Simulation summary

- ZrRuTe (space group F-43m), interstitial H: r2SCAN+rVV10, against HSE06's band edges donor ionisation energy (E_C − E_D) 0.62 eV, acceptor level above the VBM 1.19 eV, trap depth of the deepest defect level, relative to the nearest band edge 0.62 eV, formation energy of interstitial H⁺ with the Fermi level at the valence band maximum 0.67 eV
- MoSiO5 (space group P4/n): r2SCAN+U+rVV10 calculated density 4.07 g/cm^3, decomposition energy (negative if stable) 97 meV per atom
- AlMn₈O₄₀Si₁₅ (space group P1): r2SCAN+U (remark: the magnetic order is undecided) magnetic moment 0.3 μB/atom
- Gd₃I₃KNO₂ (space group Fmmm): r2SCAN+rVV10 E_f -2.5 eV atom⁻¹
- SrLa7Cr4Ru4O24 (space group Pm), neutral O vacancy: r2SCAN change in total supercell magnetisation on introducing a vacancy 0.00 μ_B
- W35C37 (space group Amm2), interstitial H: r2SCAN binding energy of a single interstitial H atom 0.94 eV, change in cell volume induced by one extra hydrogen atom -0.1 Å^3, total magnetic moment of the cell with one extra H atom relative to the pristine cell 0.00 μ_B
- iridium (space group P3̄m1): r2SCAN magnetic moment 0.0 μB/atom
- O₄Sn₂Ti (space group Pbam): r2SCAN+rVV10 E_f -2.3 eV atom⁻¹
- Sc2CuAl3 (space group R-3m): r2SCAN (remark: the magnetic order is undecided) magnetic moment 0.0 μB/atom
- ordered Mg₀.₇₅Zn₀.₂₅Se (space group Pmn2₁): HSE06 calculated E_g 3.4 eV
- Co₂Fe₃Mn₃Zr₄ (space group Amm2), (100) slab: r2SCAN surface energy γ 2.1 J/m2
- Ag₂GeHgSSe₃ (space group Cm): r2SCAN+rVV10 magnetic moment 0.0 μB/atom
- Au₁₄GaMg (space group P4/mmm), (101) slab: RPBE (remark: on the MgAu7 side of (101), next to Au and Mg) dissociation barrier of adsorbed O₂ (RPBE) 0.50 eV, RPBE dissociative adsorption energy of O₂ (adjacent fragments) -1.68 eV, O₂ dissociation TS energy (RPBE) 0.15 eV
- CuRhVO6 (space group P-421m): r2SCAN B_0 211 GPa
- ordered RuTe₀.₂₅Se₁.₇₅ (space group R3): HSE06 calculated smallest direct gap 1.26 eV, calculated band gap including spin-orbit coupling 1.02 eV
- LiMg₁₁Te₁₆Zn₄ (space group I4̄2m): r2SCAN E_f -0.9 eV atom⁻¹
- O₂₇Si₈W₄ (space group P4): r2SCAN calculated E_g 1.0 eV
- Gd3O(CO3)3(OH) (space group C2): r2SCAN shear modulus 41 GPa, Young's modulus (Y) 107 GPa
- monoclinic nickel diphosphide: r2SCAN magnetic moment 0.0 μB/atom
- Dy₄O₅S (space group P2/m): G0W0 with the Wannier-Mott model (from r2SCAN) (remark: with the binding by the Wannier-Mott model; 4f levels left out) calculated optical band gap (G0W0-BSE) 3.75 eV, lowest direct exciton energy (G0W0+BSE) 3.75 eV
- YMn3O5 (space group P63/mmc): r2SCAN shear modulus 46 GPa, Young's modulus (Y) 125 GPa
- MgMo6Cl14 (space group R-3): r2SCAN+rVV10 E_f -1.3 eV atom⁻¹
- RbKTa2Te2O12 (space group C2221), neutral O vacancy, O-rich: HSE06 defect formation energy 2.3 eV
- Ga₃Ni₃SnZn (space group R3̄m): r2SCAN E_f -0.3 eV atom⁻¹